Computed values

Compound; Symmetry; Functional; Result
Th4AuBi2As(101) surface; P4/mmm, tetragonal; r2SCAN+rVV10; surface formation energy 1.1 J m⁻²
LiRuGe; Cmcm; isotropic Eliashberg theory in r2SCAN; Tc (iso. Eliashberg, r2SCAN) 0.0 K
Nb3N2; R-3c, rhombohedral; DFT (r2SCAN); "theoretical density 8.20 g cm⁻³; energy of cohesion 6.91 eV per atom; density of states at the Fermi energy 0.507 per eV per atom"
Mn4Ni3PdCu8; P4/mmm; DFT (r2SCAN); "largest atomic magnetic moment 3.79 μB; magnetisation μ0M 0.00 T; spin polarization ratio at the Fermi energy (absolute value) 0.00 %; energy gain of the FM state over the most stable alternative spin configuration -86 meV per magnetic atom"
Zn2InN; Pmc21, orthorhombic; DFT (r2SCAN); formation energy per atom 0.0 eV per atom
TaNi9Ga2(112) surface; P4/mmm, tetragonal; DFT (r2SCAN); surface formation energy 2.4 J m⁻²
Ba2La4CuPtO10; Cmmm; r2SCAN+U; computed band-gap energy 1.7 eV
Mn6Fe; R-3; DFT (r2SCAN); computed band-gap energy 0.0 eV